Calculated properties

According to PBEsol, PbCd3Se2S2 in C2 (+4.5% shear strain between [001] and [010]) (remark: without LO-TO splitting) has an ω_max(Γ) of 286 cm-1. According to r²SCAN, InAl2BAs4 in R3m (remark: without LO-TO splitting) has an ω_max(Γ) of 616 cm-1. According to PET-OMat-S (machine-learned potential), rhombohedral ordered Cs₂S₀.₅Te₀.₅ in No. 166 (remark: without LO-TO splitting) has an ω_max(Γ) of 134 cm-1. According to PBEsol, Hf2Ta2CN in Cmmm (remark: without LO-TO splitting) has an ω_max(Γ) of 698 cm-1. At the r²SCAN level, rhombohedral In₃Al₂N₂P₃ in No. 160 (-1.2% uniaxial strain along [1-100]) (remark: without LO-TO splitting) shows an ω_max(Γ) of 707 cm-1. At the SevenNet-0 (machine-learned potential) level, tetragonal CrPb₂ in No. 139 (remark: not the ground state; without LO-TO splitting) shows an ω_max(Γ) of 134 cm-1. At the PBEsol level, Hf3C2P in P-3m1 (remark: without LO-TO splitting) shows an ω_max(Γ) of 617 cm-1. According to PET-OMat-S (machine-learned potential), rhombohedral Mg₂Mn₂S₃Se in No. 160 (remark: not the ground state; without LO-TO splitting) has an ω_max(Γ) of 360 cm-1.